Simulation summary

crystal	case	theory	remark	result
Cu_Ru substitution at the Σ3 (111)[1-10] STGB in CsCl-type RuAl	solute coverage 1.62 atoms/nm²	DFT-r2SCAN	the solute's site lies off the boundary plane	minimum Cu-Ru distance 2.46 Å; minimum Cu-Al distance 2.46 Å; Bader charge of the Cu solute -0.98 e; expansion normal to the boundary relative to the clean boundary -0.01 Å
Cu in the core of a Σ7 (0001) twist GB in hexagonal close-packed Ru	substitutional solute on the Ru site, 2.26 atoms nm⁻²	DFT-r2SCAN	the solute changed the boundary's structure	minimum Cu-Ru distance 2.46 Å; Bader charge of the Cu solute 0.05 e; expansion normal to the boundary relative to the clean boundary 0.00 Å